Q: What does PBE+D3(BJ) give for rhombohedral MgAl2S2Se2 in R-3m (biaxial ε∥ = -2.4%, (0001) plane)?
A: The lowest optical phonon at the zone centre (negative if imaginary) is 39.75 cm⁻¹.

Task: estimate the rigid-ion Morse (force field) result for high quartz (silica).
Answer: lowest optical phonon at the zone centre (negative if imaginary) -76.64 cm⁻¹

Q: What does PET-OMat-S (machine-learned potential) give for fluorite-type CoSi2 in Fm-3m (-4.5% biaxial strain in the (001) plane)?
A: The lowest optical phonon at the zone centre (negative if imaginary) is 273.2 cm⁻¹.

Q: What does DFT (PBEsol) give for D022 tantalum trialuminide in I4/mmm?
A: The lowest optical phonon at the zone centre (negative if imaginary) is 162.2 cm⁻¹.

Task: estimate the EAM (force field) result for antifluorite magnesium plumbide (biaxial ε∥ = +1.5%, (001) plane).
Answer: lowest optical phonon at the zone centre (negative if imaginary) 151.9 cm⁻¹

Task: estimate the PET-OMat-S (machine-learned potential) result for Al8As5Sb3 in Cm.
Answer: lowest optical phonon at the zone centre (negative if imaginary) 51.50 cm⁻¹

Task: estimate the AM05 result for L12-ordered Cu3Ag (biaxial ε∥ = +2%, (001) plane).
Answer: lowest optical phonon at the zone centre (negative if imaginary) 139.2 cm⁻¹

Task: estimate the DFT (PBEsol) result for orthorhombic SbGaPAs in Pmm2.
Answer: lowest optical phonon at the zone centre (negative if imaginary) 35.96 cm⁻¹

Task: estimate the DFT (r2SCAN) result for GeSi7 in Pmm2 (+4.5% shear strain between [100] and [010]).
Answer: lowest optical phonon at the zone centre (negative if imaginary) 116.0 cm⁻¹

Q: What does DFT (PBE) give for normal spinel magnesium orthostannate in Fd-3m?
A: The lowest optical phonon at the zone centre (negative if imaginary) is 143.0 cm⁻¹.

Task: estimate the PW91 result for NiAs-type nickel(II) telluride in P6_3/mmc (biaxial ε∥ = +0.5%, (0001) plane).
Answer: lowest optical phonon at the zone centre (negative if imaginary) 79.60 cm⁻¹

Q: What does SevenNet-l3i5 (machine-learned potential) give for CaRuO2Se in P4/mmm?
A: The lowest optical phonon at the zone centre (negative if imaginary) is -155.0 cm⁻¹.

Q: What does EAM (force field) give for Fe6CoNi in Amm2?
A: The lowest optical phonon at the zone centre (negative if imaginary) is 98.85 cm⁻¹.

Task: estimate the DFT (PBEsol) result for cubic perovskite LAO (biaxial ε∥ = +4.5%, (111) plane).
Answer: lowest optical phonon at the zone centre (negative if imaginary) 77.98 cm⁻¹

Task: estimate the MACE-MPA-0 (machine-learned potential) result for Pb2SnTiO6 in Fm-3m.
Answer: lowest optical phonon at the zone centre (negative if imaginary) -142.5 cm⁻¹

Task: estimate the rigid-ion Morse (force field) result for rutile tin dioxide (biaxial ε∥ = +1%, (110) plane).
Answer: lowest optical phonon at the zone centre (negative if imaginary) 169.6 cm⁻¹